Simulation summary

formula; space group; theory; result
Li4PbFeO6; C2; r²SCAN+U; "hole mass (at 10° from [101]) 2.8 m_e; hole mass (along b) 3.2 m_e; hole mass (at 9° from [10−1]) 14 m_e"
Li2(OH)At; Pnma; r2SCAN; formation energy -1.48 eV per atom
Sc2AlB2; Cmmm; r2SCAN; "interband ε2 (0.5 eV) 26; interband ε2 (0.75 eV) 28; interband ε2 (1 eV) 22; interband ε2 (1.25 eV) 16; interband ε2 (1.5 eV) 15; interband ε2 (2 eV) 15"
Yb5Sn3; I4/mcm; r2SCAN; states at the Fermi level 1.71 per eV per atom